First-principles data

formula & symmetry & case & experiment & method & cell parameter a [Å] & length of lattice vector b [Å] & cell length c [Å] & volumetric mass density [g/cm³] & ⟨d_NN⟩ [Å] & shortest Te nearest-neighbour distance [Å] \\
\hline
monoclinic As2Te3 & C2/m, #12 & uniaxial strain ∥ [100]: -0.8% & As2Te3 (C2/m): a = 14.4 Å (300 K, on the paper's own axes); unstrained As2Te3 (monoclinic, C2/m): density = 6.25 g/cm³ & PBE+D3(BJ) & 13.96 & 4.037 & 9.746 & 6.479 & 2.746 & 2.687 \\